Computed values

HSE06 gives Ca on Al's site next to interstitial H in alpha-Al2O3 (space group R-3c) (charge +1, spin 1/2, about C1 symmetry, nucleus: Al with 6 O at 1.79 to 2.03 Å, 2.01 Å from the atom with the most spin) (remark: the isotropic part lacks core polarization) a smallest-magnitude principal value of the ²⁷Al hyperfine tensor of -12.1 MHz, an aluminum-27 A-tensor principal value ranked second by magnitude of -13.5 MHz and a principal ²⁷Al hyperfine coupling of largest magnitude of -14.5 MHz.